| Formula | Case | Theory | Remark | Result |
|---|---|---|---|---|
| 4H-SiC covered by a-Sc₀.₆Ti₀.₄O₁.₇ | - | r²SCAN with hybrid band edges | a learned potential made the glass | hole barrier 2.348 eV |
| LaSi₂/CdZnTe₂ (110) metal-semiconductor junction | - | r2SCAN | - | interface energy -0.15 J/m² |
| Rh (111)–tetragonal zirconia-structured HfO₂ (101) interface | - | r²SCAN+rVV10 | - | spacing 2.02 Å |
| P4/mmm MnAl(001) on I-42d ZnSnSb2(100) | - | r²SCAN+rVV10 | - | shortest distance across 2.56 Å; interface dipole -0.84 eV |
| Fm-3m ZrN(100) on Pm-3m CsPbCl3(100) | - | r²SCAN+rVV10 | this method failed a lab check: work of separation | work of separation 0.91 J/m² |
| RbHoSe₂ (101̄1)/TiS₃ (001) | - | r²SCAN+rVV10 | - | work of separation 0.26 J/m²; shortest distance across 3.41 Å; interface dipole -0.95 eV |
| hexagonal BN (0001)/1L GaSe | - | r²SCAN+rVV10 | this method missed its lab check | static permittivity of the film along the normal 3.26 |
| InTe (100)/RuSi (100) | - | r²SCAN+rVV10 | - | shortest distance across 2.65 Å; interface dipole -0.40 eV |
| GaRe/a-ZrO₂ | - | r2SCAN | a learned potential made the glass | work function of the parted electrode 4.368 eV; unrelaxed work of separation 0.924 J/m² |
| TiC (100)/SiO₂ (001) (P4₁2₁2) | - | r²SCAN+rVV10 | - | shortest distance across 1.84 Å |
| Ga₂AsP (001) [zincblende (100)] covered by AlAs (100), coincidence cell 4 | - | r²SCAN+rVV10 with dielectric-dependent hybrid r²SCAN band edges | not checked against measurements | valence offset (film less substrate) -0.44 eV; conduction offset (film less substrate) -0.04 eV |
| zinc-blende BN (111)B covered by LaBr₃ (101̄0) | - | r²SCAN+rVV10 with HSE06 band edges | - | valence offset (film less substrate) -2.23 eV; conduction offset (film less substrate) -3.62 eV |
| hexagonal CdSe (101̄0) covered by BP (100) | - | r²SCAN+rVV10 with HSE06 band edges | - | valence offset (film less substrate) 0.87 eV; conduction offset (film less substrate) 1.36 eV |
| Au (111)–Nb₂O₅ (111) interface | - | r²SCAN+rVV10 | - | spacing 2.29 Å |
| Bi_Si at the 7-fold CoSi₂/Si(001) interface | 1.69 × 10¹⁴ atoms per square centimeter | r2SCAN | the contact is strongly strained; the reference site may not be converged; an idealized interface; this method failed its lab check | segregation energy (from the interior of Si) -0.52 eV; segregation energy (from the interior of CoSi2) -1.84 eV; partition energy (inside CoSi2 less inside Si) 1.32 eV |
| Al(001) on ZrSiO4(101) (zircon structure) | - | r²SCAN+rVV10 | - | spacing 2.00 Å |
| AlInAs₂ (112) [zincblende (110)]/InAs (110), coincidence cell 2 | - | r²SCAN+rVV10 | - | work of separation 1.49 J/m²; shortest distance across 2.47 Å; interface dipole 0.10 eV |
| P4/mmm CoPt(100) on R-3m KHoS2(10-11) | - | r²SCAN+rVV10 | this method failed a lab check: work of separation | work of separation 1.34 J/m² |
| Ta₂B/4H-SiC (0001̄) metal-semiconductor junction | - | r2SCAN | - | interface energy 2.45 J/m² |
| AlGaN (Al fraction 0.25)/In₀.₃₁₂₅Al₀.₆₂₅Ga₀.₀₆₂₅N heterojunction on GaN(101̄0) | - | HSE06+SOC | - | electron barrier from the first layer into the second -0.472 eV; theoretical first layer's gap 3.620 eV; theoretical second layer's gap 3.008 eV |
| ZrC (100)/Ca₃AsN (100) | - | r²SCAN+rVV10 | this method failed a lab check: work of separation | work of separation 0.84 J/m² |
| ScPt3 on 3C-SiC(110) | - | r2SCAN | - | interface energy 1.56 J/m² |
| Hf₂Te (100)/Pr₂O₂Te (103) interface | - | r²SCAN+rVV10 with HSE06 band edges | this method failed a lab check: a barrier's change between two metals on one substrate; 4f levels left out | electron barrier 0.65 eV; hole barrier 1.60 eV |
| Pd(111) on CaMoO4(112) (scheelite structure) | - | r²SCAN+rVV10 | this method failed a lab check: a work of adhesion's change between two substrates | work of separation 0.77 J/m²; work of adhesion (at most twice the metal's surface energy) 0.77 J/m²; contact angle 126 degrees |